Computed values

Calculations on an I atom (bonded to Ti of the surface) of reacted SiH2I2 (split into H2ISi (on O and Ti) and I (on Ti)) on bare anatase TiO2(101) (coverage 0.86 per nm²) with HSE06 ΔSCF on r2SCAN+rVV10 geometries (remark: its lab check passed, but had no case like this; other products may be lower) yield an I 3d5/2 BE (vs. E_vac of the adsorbate-free surface, one-point calibration to experiment) of 623.93 eV.
With PBEsol ΔSCF on r2SCAN+rVV10 geometries, we obtain for an I atom (in a molecule with no bond to the surface; bonded to Hf; one of 4 alike) of intact adsorbed HfI4 on (0001) surface of ruthenium with every fcc hollow occupied by one hydrogen atom (areal coverage of 0.99 per square nanometer) (remark: its lab check passed, but had no case like this; a charge-transfer final state, so the main line may lie higher) an I 3d5/2 binding energy (referenced to the Fermi level, calibrated to one measured line) of 620.08 eV.
Calculations on an I atom (bonded to Ti, and to Al of the surface; I-Ti 3.14 Å, I-surface Al 2.61 Å; one of 2 alike) of intact adsorbed TiI4 on Al₂O₃(0001) (α phase, clean surface) (areal coverage of 0.73 per square nanometer) with r2SCAN ΔSCF on r2SCAN+rVV10 geometries (remark: its lab check passed, but had no case like this; partly dissociated, with a bond stretched by over 18%; at best metastable, as a reacted form is lower) yield an I 3d5/2 BE (vs. E_vac of the adsorbate-free surface, one-point calibration to experiment) of 624.47 eV.